spin-polarised G0W0 from HSE06 predicts that MgInMoO4 in Imma (start: HSE06) has an onset of empty d states above E_C in HSE06-based G0W0 of 1.93 eV. spin-polarised G0W0 from HSE06 gives ilmenite-type NiMnO3 in R-3 (start: HSE06) an onset of empty d states above E_C in HSE06-based G0W0 of 0.00 eV. spin-polarised G0W0 from HSE06 predicts that Cu2Cd3O5 in Immm has an onset of empty d states above E_C in HSE06-based G0W0 of 1.79 eV. spin-polarised G0W0 from HSE06 gives BaNi4O8 in R-3m an onset of empty d states above E_C in HSE06-based G0W0 of 0.00 eV. spin-polarised G0W0 from HSE06 predicts that SrGe2VO6 in C2/c (start: HSE06) has an onset of empty d states above E_C in HSE06-based G0W0 of 2.68 eV. spin-polarised G0W0 from HSE06 gives Ti8O13 in R-3 an onset of empty d states above E_C in HSE06-based G0W0 of 0.00 eV. spin-polarised G0W0 from HSE06 gives CuNi9O10 in P-1 an onset of empty d states above E_C in HSE06-based G0W0 of 0.00 eV.